Task: estimate the HISS result for B on Si's site near the interface of pseudomorphic Si0.75Ge0.25 on Si(001) (7.5 Å into the Si from interface 1) (remark: one site in one model; shallow levels aren't counted).
Answer: stable charge across the gap of Si0.75Ge0.25 -1 e

Q: What does TASK give for a regular Hf atom (as a self-trapping site) near the interface of HfO2/SiO2 on Si0.75Ge0.25(001) strained to Si (2.8 Å into the amorphous HfO2 from interface 3, the second interface of SiO2 with HfO2, at a site bonded to 5 O) (remark: one site in one model; shallow levels aren't counted)?
A: The stable charge across the gap of Si0.75Ge0.25 is 0.00 e.